DFT results

When C at a vacancy trap on the N sublattice of TiN (titanium(III) nitride) (Fm3̄m) (C next to 6 Ti) is calculated with DFT (r2SCAN), the minimum C-Ti distance is 2.10 Å and the distance from C to the nearest ideal N lattice site (vacant) is 0.00 Å.